Simulation summary

- ZnEuSbF, (100)-cut slab, approximately 8 Å thick: DFT-r2SCAN magnetization M 1.75 μB per atom
- tetragonal ZrCu2F8 (101) (I422, tetragonal), t_film = 14.1 Å: DFT-PBEsol magnetization M 0.18 μB per atom
- tetragonal Fe4Mn3 (I4/mmm, tetragonal): DFT-r2SCAN magnetization M 1.77 μB per atom
- cubic GaPu3: DFT-PBEsol (remark: not the ground state) magnetization M 4.04 μB per atom
- cubic FeMn2Ge (F-43m, cubic): DFT-HSE06 magnetization M 2.14 μB per atom
- monoclinic NiBa2B2O6 (100) (C2/m, monoclinic), t_film = 12.3 Å: AM05 magnetization M 0.18 μB per atom
- monoclinic Ti2V2O7 (010) (C2/m, monoclinic), t_film = 8.6 Å: r²SCAN+D3(BJ)-ATM magnetization M 0.36 μB per atom
- tetragonal CuCo3 (110) (P4/mmm, tetragonal), t_film = 7.0 Å: DFT-PBEsol magnetization M 1.28 μB per atom